Task: estimate the PET-OMat-S (machine-learned potential) result for Mg substituting for Al (Mg$_{Al}$) (site 1 of 2) in ScGaAl$_2$N$_4$ [P3m1] (substitution level 1/8).
Answer: ΔE$_{sub}$ 2.4 eV

Task: estimate the GGA-PBEsol result for Sn substituting for Si (Sn$_{Si}$) in LaCuSi [P6$_3$/mmc] (substitution level 1/8).
Answer: ΔE$_{sub}$ 0.2 eV

Task: estimate the MACE-MPA-0+D3(BJ) (machine-learned potential) result for P substituting for O (P$_{O}$) (5-fold site) in RbLaTiO$_4$ [I4mm] (substitution level 1/20).
Answer: ΔE$_{sub}$ 6.0 eV

Task: estimate the GGA-PBEsol result for vanadium substituting for Ta in TaNbWP$_3$ [P3m1] (substitution level 1/4) (remark: doubtful: it includes the strain energy of another functional's geometry).
Answer: ΔE$_{sub}$ 0.3 eV

Q: What does LDA give for Sn substituting for Sb (Sn$_{Sb}$) (next to 4 Al) in GaAl$_3$PSb$_2$As [Pm] (substitution level 1/8) (remark: doubtful: it includes the strain energy of another functional's geometry)?
A: The ΔE$_{sub}$ is 1.1 eV.

Q: What does r2SCAN+D3(BJ) give for Ga substituting for Sn (Ga$_{Sn}$) in TaSnS$_3$Se [Pm] (substitution level 1/4)?
A: The ΔE$_{sub}$ is -0.3 eV.

Task: estimate the r²SCAN result for In substituting for Sn (In$_{Sn}$) in HfSn$_3$S$_8$ [R$\bar{3}$m] (substitution level 1/6).
Answer: ΔE$_{sub}$ 0.6 eV

Q: What does AM05 give for Se substituting for As (Se$_{As}$) (next to 1 Al and 3 Ga) in Ga$_2$AlAs$_3$ [Cm] (-1% biaxial strain in the (001) plane, 1/15 doping) (remark: doubtful: it includes the strain energy of another functional's geometry)?
A: The ΔE$_{sub}$ is 0.5 eV.

Q: What does LDA give for Fe substituting for Mg (Fe$_{Mg}$) in magnesia [P4$_2$/mnm] (substitution level 1/16)?
A: The ΔE$_{sub}$ is 4.4 eV.

Task: estimate the GGA-PBE result for Sb substituting for As (Sb$_{As}$) (site 2 of 2) in Ta$_4$As$_3$P [C2] (substitution level 1/12).
Answer: ΔE$_{sub}$ 1.7 eV

Q: What does r²SCAN give for K substituting for Ba in Ba2CaWO6 [I4/m] (1 in 6) (remark: doubtful: it includes the strain energy of another functional's geometry)?
A: The ΔE$_{sub}$ is 4.7 eV.

Q: What does GGA-PBE give for Sb substituting for Si (Sb$_{Si}$) (site 1 of 2) in GeSi$_3$O$_8$ [Cmmm] (substitution level 1/6) (remark: doubtful: it includes the strain energy of another functional's geometry)?
A: The ΔE$_{sub}$ is 7.4 eV.

Task: estimate the GGA-PBEsol result for S substituting for Br (site 2 of 2) in CsBrF4 [C2/m] (1 in 4) (remark: doubtful).
Answer: ΔE$_{sub}$ -0.9 eV

Task: estimate the PBE+D3(BJ) result for Sn substituting for Sb (Sn$_{Sb}$) in Sb$_2$Se$_2$Te [R$\bar{3}$m] (at a (0001) biaxial strain of +3% (ordered structure's axes), site fraction 1/14) (remark: doubtful).
Answer: ΔE$_{sub}$ -0.3 eV

Q: What does GGA-PBE give for Ge substituting for N (Ge$_{N}$) (next to 3 Al and 1 In) in ScInAl$_2$N$_4$ [Pm] (substitution level 1/16)?
A: The ΔE$_{sub}$ is 4.2 eV.

Task: estimate the LDA result for Mg substituting for Li (Mg$_{Li}$) in LiAlPI [R3m] (substitution level 1/7).
Answer: ΔE$_{sub}$ -0.6 eV

Q: What does GGA-PBE give for P substituting for O in BaTi2As2O [P4/mmm] (1 in 4)?
A: The ΔE$_{sub}$ is 4.9 eV.

Q: What does r²SCAN give for I substituting for Se in rock-salt PbSe [Fm-3m] (1 in 16) (remark: doubtful)?
A: The ΔE$_{sub}$ is 0.5 eV.

Task: estimate the PBE+D3 result for Sb substituting for Te in Sn2S2SeTe [P3m1] (under -0.75% of biaxial strain in the (0001) plane (on the ordered crystal's own axes), 1 in 4).
Answer: ΔE$_{sub}$ -0.1 eV

Task: estimate the PET-OMAD-S (machine-learned potential) result for Na substituting for K (Na$_{K}$) in KHg$_2$ [Imma] (substitution level 1/8).
Answer: ΔE$_{sub}$ 0.1 eV

Task: estimate the SCAN result for Ge substituting for As (Ge$_{As}$) in trirubidium arsenide [P6$_3$/mmc] (substitution level 1/6) (remark: doubtful: it includes the strain energy of another functional's geometry).
Answer: ΔE$_{sub}$ 2.2 eV

Q: What does PET-OMat-S (machine-learned potential) give for Pb substituting for In (Pb$_{In}$) (site 3 of 3) in In$_3$Ga$_3$PAs$_5$ [R3] (substitution level 1/12)?
A: The ΔE$_{sub}$ is 1.0 eV.

Task: estimate the GGA-PBE result for a Mo substitutional (Mo$_{Tc}$) in fcc technetium (substitution level 1/27).
Answer: ΔE$_{sub}$ 0.3 eV

Task: estimate the PW91 result for B substituting for C (B$_{C}$) in beta-carborundum (substitution level 1/16) (remark: doubtful: it includes the strain energy of another functional's geometry).
Answer: ΔE$_{sub}$ 2.2 eV

Q: What does PET-OMat-S (machine-learned potential) give for Ge substituting for Ga (Ge$_{Ga}$) in MnGa$_4$ [R$\bar{3}$m] (substitution level 1/24)?
A: The ΔE$_{sub}$ is 0.6 eV.

Q: What does GGA-PBEsol give for Cl substituting for F (Cl$_{F}$) in potassium tetrafluoroaurate(III) [I4/mcm] (substitution level 1/16) (remark: doubtful: it includes the strain energy of another functional's geometry)?
A: The ΔE$_{sub}$ is 1.4 eV.

Task: estimate the r²SCAN result for As substituting for P (As$_{P}$) in ThCr2Si2-type BaZn$_2$P$_2$ (substitution level 1/10).
Answer: ΔE$_{sub}$ 0.0 eV

Q: What does LDA give for Te substituting for Cl (Te$_{Cl}$) in Rb$_2$ClI [P4/mmm] (substitution level 1/8) (remark: doubtful: it includes the strain energy of another functional's geometry)?
A: The ΔE$_{sub}$ is 3.7 eV.

Q: What does GGA-PBEsol give for S substituting for P (S$_{P}$) in Ga$_2$NP [R3m] (substitution level 1/7)?
A: The ΔE$_{sub}$ is -0.7 eV.

Task: estimate the r2SCAN+rVV10 result for Ga substituting for Ge in chalcopyrite CdGeAs2 [I-42d] (1 in 8) (remark: doubtful: it includes the strain energy of another functional's geometry).
Answer: ΔE$_{sub}$ -0.1 eV

Q: What does MACE-MPA-0 (machine-learned potential) give for Ta substituting for V in VCoSb [F-43m] (1 in 8)?
A: The ΔE$_{sub}$ is -0.1 eV.

Q: What does GGA-PBEsol give for Si substituting for Al (Si$_{Al}$) in AlGaP$_2$ [P$\bar{4}$m2] (substitution level 1/8) (remark: doubtful: it includes the strain energy of another functional's geometry)?
A: The ΔE$_{sub}$ is 1.6 eV.